Simulation summary

We ran r2SCAN+rVV10 on orthorhombic AsO5Sb (P212121, no. 19) and found that its energy separation to the next band at the valence band maximum is 0.00 eV, its minimum energy separation to the next conduction band for states near the CBM is 1.70 eV, its smallest energy separation to the next band among states near the valence band maximum is 0.00 eV, its energy separation between the CBM and the opposite-spin conduction band edge is 0.00 eV and its absolute VBM offset between spin channels is 0.00 eV. When triclinic BiF8Tl (P-1, no. 2) is calculated with r2SCAN+rVV10, the energy separation to the next band at the valence band maximum is 0.22 eV, the minimum energy separation to the next conduction band for states near the CBM is 2.98 eV and the smallest energy separation to the next band among states near the valence band maximum is 0.12 eV. We ran r2SCAN on orthorhombic F8SbTl (Cmmm, no. 65) and found that its energy separation to the next band at the valence band maximum is 0.33 eV, its minimum energy separation to the next conduction band for states near the CBM is 3.01 eV and its smallest energy separation to the next band among states near the valence band maximum is 0.14 eV. When tetragonal CdF4Rb2 (I4/mmm, no. 139) is calculated with r2SCAN, the energy separation to the next band at the valence band maximum is 0.12 eV, the minimum energy separation to the next conduction band for states near the CBM is 2.97 eV and the smallest energy separation to the next band among states near the valence band maximum is 0.04 eV.